Simulation summary

Crystal; Space group; System; Theory; Remark; Result
V₄AuCuC₂; P6̄m2; -; PET-OMAD-S (machine-learned potential); without LO-TO splitting; top zone-centre optical mode 712 1/cm
MgLaCuP₂; P3m1; -; PET-MAD-S 1.6 (machine-learned potential); -; V/N 20.7 A^3/atom
Ti₃CoSi₂; Pnnm; -; r²SCAN; -; enthalpy of formation -0.69 eV atom⁻¹
CaMg₂Cu₄; -; (100) slab, roughly 13 angstroms thick, using the ordered phase's crystallographic axes; HSE; -; density of states within about 0.2 eV of the Fermi energy 0.345 states/eV per atom